DFT results

Crystal, Space group, System, Functional, Remark, a_iso(⁹¹Zr) [MHz]
monoclinic ZrO2, P21/c, "interstitial O, charge +1, spin 1/2, about C1 symmetry, nucleus: Zr with 8 O at 2.05 to 2.79 Å, 2.79 Å from the atom with the most spin", DD-PBE0 on HSE06 geometries, this charge is never the stable one; the isotropic part is numerically unsure by about 3 MHz; the isotropic part lacks core polarization, -4.51